DFT results

When ZrPdSi [#62] is calculated with r2SCAN meta-GGA, the E$_{form}$ is -1.04 eV/atom.
When BaLuFe4O7 [P21] is calculated with r2SCAN+U, the Ba 5p electron count per atom (filled states) is 5.9, the centre of gravity of the occupied Ba 5p states with respect to the top of the valence band is -12.61 eV, the Lu 5d electron count per atom (filled states) is 1.2, the centre of gravity of the occupied Lu 5d states with respect to the top of the valence band is -4.39 eV, the Lu 4f electron count per atom (filled states) is 14 and the centre of gravity of the occupied Lu 4f states with respect to the top of the valence band is -3.22 eV.